First-principles data

an N dangling bond (backed by three Ga) with added F near the interface of Al2O3 on GaN(0001), 1.3 Å into the GaN from interface 2, the N face, (000-1), of GaN against Al2O3; r²SCAN (remark: one site in one model; the site was built around H, so may be tight; a lower structure may be missing; the passivant doesn't stay bonded at the defect; the defect moves or rebonds away from this site; its depth differs with its charge; not checked against measurements); E$_b$ (positive = bound) vs. F_i at 5.1 Å depth in GaN, E$_F$ = E$_{CBM}$ of GaN: 1.61 eV